DFT results

[DFT (PBEsol)] NiZn5O6 in P3m1, +2% biaxial strain in the (0001) plane, other dimensions held: density of states within about 0.4 eV of the Fermi level = 0.176 states/eV per atom, spin polarisation near the Fermi level = -76.59 %, largest spin moment on one atom = 1.537 μB, energy relative to the unstrained cell = 8.445 meV/atom, mean in-plane stress, positive in tension = 5.932 GPa
[DFT (PBEsol)] TiVO4 in P21/c, -2.4% uniaxial strain along [100]: density of states within about 0.4 eV of the Fermi level = 0.428 states/eV per atom, spin polarisation near the Fermi level = 85.62 %, largest spin moment on one atom = 0.739 μB